Compound, Space group, Case, Functional, Density of states within about 0.4 eV of the Fermi level [states/eV per atom]
Nb-Sn compound NbSn5, Pmma, "Ta substitutional on Nb (TaNb), 1 in 4", HISS, 0.341